Calculated properties

Crystal & Space group & Case & Method & Reaction energy for hydrolysis to NH3 [eV per H₂O] \\
\hline
UBN & Cmcm, No. 63 & anion: N & r2SCAN & -2.46 \\